## NiAu4Ag [P4/mmm], neutral He interstitial, 24-atom cell, from the pure elements
GGA-PBEsol results
formation energy: 3.74 eV

## PtSn2S5Se, neutral v_Sn center (next to 6 S) in a sheet, supercell size: 27 atoms, reference: pure elements
r²SCAN results
formation energy: 5.14 eV

## SnZnKCs [P2_1/m], neutral Sn_i center, supercell size: 32 atoms, reference: pure elements
GGA-PBEsol results
formation energy: 0.71 eV

## Pd11Au4In9 [Cmmm], neutral In vacancy (10-fold site), 48-atom cell, from the pure elements
GGA-PBEsol results
formation energy: 1.24 eV

## ZrNbZn6 [P4/mmm], neutral Zn vacancy (next to 4 Nb and 8 Zn), 32-atom cell, from the pure elements
PET-OMAD-S (machine-learned potential) results
formation energy: 2.22 eV

## Cu4Rh2La [I4/mmm], neutral v_La center, supercell size: 28 atoms, reference: pure elements
SevenNet-l3i5 (machine-learned potential) results
formation energy: 3.08 eV

## Al4CaSrO8 [Imm2], neutral Al_i center, supercell size: 42 atoms, reference: pure elements
DFT-LDA results
remark: doubtful: it includes the strain energy of another functional's geometry
formation energy: 3.47 eV

## AlCoRu [F-43m], neutral Ru_Al center, supercell size: 24 atoms, reference: pure elements
r²SCAN+rVV10 results
remark: doubtful: it includes the strain energy of another functional's geometry
formation energy: 1.69 eV

## Si7C4Ge3 [P1], neutral Si vacancy (site 6 of 7), 28-atom cell, from the pure elements
PET-OMAD-S (machine-learned potential) results
remark: doubtful: the cell, or its vacuum, may be too small for this result
formation energy: 4.23 eV

## RhTi2C [R-3m], neutral v_C center, supercell size: 28 atoms, reference: pure elements
HSE results
remark: doubtful: it includes the strain energy of another functional's geometry
formation energy: 2.42 eV

## Rh9MoTi2 [P4/mmm], neutral v_Rh center (site 3 of 4), supercell size: 48 atoms, reference: pure elements
GGA-PBEsol results
formation energy: 2.95 eV

## Zn2Mg2STe3 [Pm], neutral v_Zn center (site 2 of 2), supercell size: 32 atoms, reference: pure elements
DFT-LDA results
remark: doubtful: it includes the strain energy of another functional's geometry
formation energy: 2.67 eV

## W4MoO12 [I4/mmm], neutral O interstitial, 34-atom cell, from the pure elements
HSE results
remark: doubtful: it includes the strain energy of another functional's geometry
formation energy: -0.60 eV

## Bi2InSb3Te9 [P3m1], neutral Te vacancy (site 4 of 9), 45-atom cell, from the pure elements
HSE06+D3(BJ) results
remark: doubtful: it includes the strain energy of another functional's geometry
formation energy: 2.27 eV

## ZnPt2Y [P4/mmm], neutral v_Zn center, supercell size: 32 atoms, reference: pure elements
PET-MAD-S 1.6 (machine-learned potential) results
formation energy: 1.08 eV

## Co4FeTa [F-43m], neutral Fe_Co center, supercell size: 24 atoms, reference: pure elements
HSE results
remark: doubtful: it includes the strain energy of another functional's geometry
formation energy: 0.10 eV

## Hf4BN3 [Pm-3m], neutral N interstitial, 32-atom cell, from the pure elements
TPSS results
remark: doubtful: it includes the strain energy of another functional's geometry
formation energy: 1.94 eV

## ordered PtSe1.8Te0.2 [P1], neutral v_Se center (site 2 of 9), supercell size: 30 atoms, reference: pure elements
rVV10 results
formation energy: 1.75 eV

## PdNbGe [P-62m], neutral Pd_Ge center (next to 3 Nb and 6 Pd), supercell size: 27 atoms, reference: pure elements
SevenNet-l3i5 (machine-learned potential) results
formation energy: 1.05 eV

## GaZn2La3 [Cmmm], neutral La_Zn center, supercell size: 24 atoms, reference: pure elements
HSE results
remark: doubtful: it includes the strain energy of another functional's geometry
formation energy: 1.33 eV

## Hf2NbAl [P4/mmm], neutral Nb-on-Hf antisite, 32-atom cell, from the pure elements
HSE results
remark: doubtful: it includes the strain energy of another functional's geometry
formation energy: -0.36 eV

## BiPd4La2Sb3 [P-4m2], neutral Sb_i center, supercell size: 30 atoms, reference: pure elements
r²SCAN results
formation energy: 1.96 eV

## Ga2AgSc2 [P4/mbm], neutral H_i center, supercell size: 30 atoms, reference: pure elements
PET-OMAD-S (machine-learned potential) results
formation energy: -0.56 eV

## Cd3PbSeTe3 [Pmm2], neutral Te_Se center, supercell size: 32 atoms, reference: pure elements
vdW-DF3-opt2 results
remark: doubtful: it includes the strain energy of another functional's geometry
formation energy: 0.39 eV